First-principles data

Q: What does DFT (PBEsol) give for Rb2SrSn2S4 (C2/m, monoclinic) (under biaxial strain of -1% in the (001) plane)?
A: The computed band gap is 0.81 eV.

Task: estimate the TPSSh result for ordered ZnSe0.125Te0.875 (Pmm2, orthorhombic).
Answer: computed band gap 1.81 eV

Task: estimate the DFT-LDA result for TiMo2SiN2 (P4mm, tetragonal) (cell parameters taken from CrMo2SiN2).
Answer: computed band gap 0.00 eV

Task: estimate the GW (G₀W₀@r2SCAN) result for ordered Ba0.25Sr0.75O2 (Fmmm, orthorhombic) (uniaxial strain ε = -2% along [001]).
Answer: computed band gap 5.05 eV

Task: estimate the DFT-LDA result for ordered Ga0.25Al0.75Sb0.25As0.75 (P3m1, trigonal).
Answer: computed band gap 0.00 eV

Task: estimate the GW (G₀W₀@PBEsol) result for ordered Hf0.8Zr0.2S2 (C2/m, monoclinic) ([010], [001] shear strain component = +1.5%).
Answer: computed band gap 1.77 eV

Q: What does GW (G₀W₀@r2SCAN) give for C10H6S2 (P-1, triclinic) (under an applied pressure of 1 GPa)?
A: The computed band gap is 4.27 eV.

Task: estimate the r2SCAN meta-GGA result for Fe2Co2Cu5Au3 (Cm) (on the lattice of Fe2Co2Ni5Au3).
Answer: computed band gap 0.00 eV